DFT results

Task: estimate the r2SCAN result for ZnCu<sub>2</sub>GeSe<sub>2</sub>S<sub>2</sub> (Pmn2<sub>1</sub>, #31).
Answer: lowest energy change on exchanging the positions of two dissimilar atoms 0.18 eV

Q: What does HSE06 give for MgCu<sub>2</sub>SiSe<sub>4</sub> (Pmn2<sub>1</sub>, #31)?
A: The lowest energy change on exchanging the positions of two dissimilar atoms is 0.29 eV.

Q: What does r2SCAN give for PdCa<sub>3</sub>N (Pm-3m, #221)?
A: The lowest energy change on exchanging the positions of two dissimilar atoms is 2.79 eV.

Q: What does r2SCAN give for Al<sub>2</sub>Zr<sub>9</sub>Sc (P4/mmm, #123)?
A: The lowest energy change on exchanging the positions of two dissimilar atoms is 0.08 eV.

Q: What does r2SCANh give for chalcopyrite CdGeP2 (I-42d) (elements: metals)?
A: The lowest energy change on exchanging the positions of two dissimilar atoms is 1.69 eV.

Task: estimate the r2SCAN result for GaV<sub>5</sub>C<sub>2</sub> (Immm, #71).
Answer: lowest energy change on exchanging the positions of two dissimilar atoms 2.69 eV

Task: estimate the r2SCAN+rVV10 result for Ni<sub>3</sub>Tl<sub>2</sub>S<sub>4</sub> (Fmmm, #69).
Answer: lowest energy change on exchanging the positions of two dissimilar atoms 2.99 eV

Q: What does r2SCAN give for GaTcSi (I4/mmm, #139)?
A: The lowest energy change on exchanging the positions of two dissimilar atoms is 1.06 eV.

Q: What does r2SCAN+rVV10 give for ScSbTe3 (R3m) (elements: metals)?
A: The lowest energy change on exchanging the positions of two dissimilar atoms is -0.06 eV.

Q: What does r2SCAN give for GaCo<sub>3</sub>Nb<sub>2</sub> (P6<sub>3</sub>/mmc, #194)?
A: The lowest energy change on exchanging the positions of two dissimilar atoms is 0.33 eV.

Q: What does r2SCAN+rVV10 give for GaBa<sub>3</sub>As<sub>3</sub> (Cmce, #64) (elements: metals) (remark: another defect is cheaper)?
A: The lowest energy change on exchanging the positions of two dissimilar atoms is 3.13 eV.

Q: What does r2SCAN give for Ti4ZnGe7 (I-4m2)?
A: The lowest energy change on exchanging the positions of two dissimilar atoms is -0.16 eV.